| compound | case | theory | remark | bulk-referenced ionization potential on the side with the higher vacuum level [eV] | ionization energy from the bulk VBM at the surface with the lower vacuum level [eV] |
|---|---|---|---|---|---|
| unsupported (110) nanosheet comprising 8 cationic layers of t-Hf₀.₅Zr₀.₅O₂ (P42/nmc) | 3.6 × 3.6 × 5.2 Å cell setting, Hf/Zr ordered in alternate layers, 2 O removed per 26 Å² of each surface and 2 F added per atom removed | one-shot HSE06 on r2SCAN+rVV10 orbitals and geometries | this method missed its lab check; it may have no barrier to the lower form; only metastable; the k-mesh can miss a band edge | 8.98 | 8.90 |